Calculated properties

AgTe$_{2}$Se [I4mm] was studied in r2SCAN+rVV10, where its Re ε$_{r}$ at 633 nm wavelength equals -6.2 and its imaginary part of the dielectric function at 633 nm equals 24.

Ca8CuGa2 [C2/m] was studied in r²SCAN, where its CIELAB lightness L* equals 78, its CIE 1976 a* coordinate equals 0.00, its CIELAB b* (+ yellow, − blue) equals -1 and its CIELAB chroma equals 1.

Within r2SCAN+rVV10, Rb$_{2}$K$_{2}$OCl$_{2}$ [I4/mmm] is found to have a number of electrons in occupied 3p states per Cl atom of 5.8 and an occupied Cl 3p band center relative to the valence band maximum of -4.36 eV.

Within r2SCAN+U, CaCrO(AsO$_{4}$) [P2$_{1}$2$_{1}$2$_{1}$] is found to have a magnitude of e²qQ/h at the Cr site of 40.0 MHz, a highest Cr NQR frequency of 20.0 MHz, a principal EFG component V$_{zz}$ at the As site of 6.91 ×10²¹ V/m², an EFG asymmetry (As) of 0.70, a magnitude of e²qQ/h at the As site of 52.0 MHz and a highest As NQR frequency of 28.0 MHz.

Within r²SCAN, BaPt2Au [R-3m] is found to have a Ba 5d PDOS at E$_{F}$ (states/eV/Ba atom) of 0.18, a Pt 5d PDOS at E$_{F}$ (states/eV/Pt atom) of 0.59 and an Au 5d PDOS at E$_{F}$ (states/eV/Au atom) of 0.24.

W$_{2}$RhB$_{2}$ [Immm] was studied in r²SCAN, where its atomic volume equals 11.1 Å³/atom.

Within r²SCAN, Ni$_{4}$PdCu [C2/m] is found to have a Pd local moment of 0.22 μ_B.

Ca$_{2}$Au$_{3}$ [Immm] was studied in r²SCAN, where its absorptive part of the interband relative permittivity at 3 eV equals 5.7 and its absorptive part of the interband relative permittivity at 5 eV equals 5.2.